Calculated properties

| Compound | Symmetry | Case | Theory | Remark | Change in unrelaxed cleavage energy per P atom with respect to the pristine crystal [eV] | σ_max of the rigid traction–separation curve (estimated at the r²SCAN peak position) [GPa] | Relative change in peak traction compared with the pure crystal, estimated at the r2SCAN peak opening [%] |
|---|---|---|---|---|---|---|---|
| Mo | Im-3m | cleavage through a sheet of P on Mo sites in the (100) plane, 2.52 P per nm² or 1 per 4 primitive cells of the plane, neutral cell, cut between atomic planes 1.58 Å apart | RPBE on rescaled r2SCAN geometries | not checked against measurements; may be of another magnetic state | -2.09 | 34.3 | -7.8 |
| TiN (titanium nitride) | Fm-3m | cleavage along a (100) plane doped with P at N sites, 2.79 P/nm² (1 per 4 in-plane primitive cells), charge-neutral cell, cleaved between planes 2.12 Å apart, Ti and N in the outermost layer of both faces | PBEsol on rescaled r2SCAN geometries | not checked against measurements | -1.12 | 29.0 | -13.6 |